Ni2CuAl (Pmmm, #47) | PET-OMat-S (machine-learned potential) | average volume per atom 11.6 A^3/atom
ordered Sn0.5Ge0.5Te, point defect Sb_Te (5-fold site) in a sheet, site fraction 1/18 | HSE06 hybrid DFT (remark: doubtful) | work function φ 4.44 eV
Sc6FeSe2 (P-62m) | HSE06 hybrid DFT | calculated VBM–CBM gap 0.00 eV
TlCuTiSe3 (P21/m, #11) | DFT-LDA (remark: doubtful: it includes the strain energy of another functional's geometry) | enthalpy of formation -0.70 eV per atom